| formula | symmetry | functional | remark | result |
|---|---|---|---|---|
| Zn3STe2 | Cmc21 | Stillinger-Weber (force field) | - | shear modulus (VRH average) 31.85 GPa; Hill-averaged Young's modulus 84.75 GPa; ν_H 0.330; polycrystalline longitudinal elastic wave velocity v_l 4.885 km s⁻¹; polycrystalline shear wave velocity 2.459 km s⁻¹; Θ_D (elastic) 279.3 K |
| LiSrSb | P4/nmm | PBEsol | - | shear modulus (VRH average) 25.19 GPa; Hill-averaged Young's modulus 61.22 GPa; elastic modulus C11 77.09 GPa; elastic modulus C12 14.20 GPa; elastic modulus C13 24.01 GPa |
| FeRu2Co3Ga6 | C2/m | SevenNet-l3i5 (machine-learned potential) | - | shear modulus (VRH average) 45.75 GPa; Hill-averaged Young's modulus 125.7 GPa; maximum phonon frequency at Γ (simulation cell) 265.7 cm^-1; energy relative to the composition-weighted average of FeCoGa2 and RuCoGa2 in their P4/mmm forms 12.70 meV/atom; ν_H 0.374; polycrystalline longitudinal elastic wave velocity v_l 4.987 km s⁻¹ |
| MgSi2O5 | Cmcm | PBEsol | doubtful: two programs disagree under PBEsol | shear modulus (VRH average) 83.78 GPa; Hill-averaged Young's modulus 216.4 GPa; ν_H 0.292; polycrystalline longitudinal elastic wave velocity v_l 9.014 km s⁻¹; polycrystalline shear wave velocity 4.888 km s⁻¹; Θ_D (elastic) 766.7 K |
| Cu2TlBSe4 | I-4 | PBEsol | - | shear modulus (VRH average) 27.37 GPa; Hill-averaged Young's modulus 72.90 GPa; maximum phonon frequency at Γ (simulation cell) 519.4 cm^-1; energy relative to the composition-weighted average of CuBSe2 and CuTlSe2 in their I-42d forms 35.36 meV/atom; ν_H 0.332; polycrystalline longitudinal elastic wave velocity v_l 4.052 km s⁻¹ |
| W5Mo3 | Pm | MACE-MPA-0 (machine-learned potential) | - | shear modulus (VRH average) 64.59 GPa; Hill-averaged Young's modulus 179.4 GPa; ν_H 0.388; polycrystalline longitudinal elastic wave velocity v_l 4.768 km s⁻¹; polycrystalline shear wave velocity 2.037 km s⁻¹; Θ_D (elastic) 271.5 K |
| Nb6C2O3N | Cm | MACE-MPA-0 (machine-learned potential) | doubtful: it relaxed to a cell whose proportions differ from the given one's by over 8% | shear modulus (VRH average) 74.32 GPa; Hill-averaged Young's modulus 200.1 GPa; maximum phonon frequency at Γ (simulation cell) 488.4 cm^-1; energy relative to the composition-weighted average of Nb3CN2 and Nb3CO2 in their Amm2 forms 29.89 meV/atom; ν_H 0.346; polycrystalline longitudinal elastic wave velocity v_l 6.407 km s⁻¹ |
| AlNbO4 | Pnc2 | SevenNet-l3i5 (machine-learned potential) | - | shear modulus (VRH average) 69.67 GPa; Hill-averaged Young's modulus 185.6 GPa; ν_H 0.332; polycrystalline longitudinal elastic wave velocity v_l 7.566 km s⁻¹; polycrystalline shear wave velocity 3.792 km s⁻¹; Θ_D (elastic) 578.2 K |
| Zn2Hg2STe3 | R3m | MACE-MPA-0 (machine-learned potential) | - | shear modulus (VRH average) 17.06 GPa; Hill-averaged Young's modulus 45.02 GPa; elastic modulus C11 67.77 GPa; elastic modulus C12 30.06 GPa; elastic modulus C13 24.92 GPa; elastic modulus C33 79.34 GPa |
| InGa5Sb6 | P-4m2 | PET-MAD-S 1.6 (machine-learned potential) | - | shear modulus (VRH average) 26.78 GPa; Hill-averaged Young's modulus 67.49 GPa; elastic modulus C11 87.58 GPa; elastic modulus C12 17.63 GPa; elastic modulus C13 35.00 GPa; elastic modulus C33 71.83 GPa |
| CaScP | P4/nmm | PET-MAD-S 1.6 (machine-learned potential) | - | shear modulus (VRH average) 47.50 GPa; Hill-averaged Young's modulus 115.4 GPa; elastic modulus C11 115.5 GPa; elastic modulus C12 51.20 GPa; elastic modulus C13 35.91 GPa; elastic modulus C33 130.1 GPa |
| Sc2MoZn | P4/mmm | MACE-MPA-0 (machine-learned potential) | - | shear modulus (VRH average) 16.95 GPa; Hill-averaged Young's modulus 47.21 GPa; elastic modulus C11 83.54 GPa; elastic modulus C12 76.90 GPa; elastic modulus C13 63.26 GPa; elastic modulus C33 87.06 GPa |